DFT (r2SCAN) run on tetragonal Co1 Fe1 Si2 Y2 (001) surface in P-4m2, Y-terminated, with Si beneath finished: tensile surface stress τ averaged over in-plane directions = 1.2 N/m
DFT (r2SCAN) run on hexagonal Al3 Ru1 Zr2 (10-10) surface in P6_3/mmc, Zr2Al-terminated, with 2 Al beneath finished: surface energy σ = 1.7 J/m²
hybrid DFT (HSE06) run on Al1 As1, vacancy-O pair (v_As–O_As) (remark: the host may rearrange around O_As–v_As(+2); O_As–v_As can rearrange into a lower defect) finished: binding energy for O_As^• + v_As^• -> (O_As-v_As)^•• (positive if bound) = 0.31 eV
DFT (r2SCAN) run on tetragonal F1 Nd1 S1 (100) surface in P4/nmm, F1 Nd1 S1-terminated, with F1 Nd1 S1 beneath (remark: 4f levels left out) finished: tensile surface stress τ averaged over in-plane directions = 0.5 N/m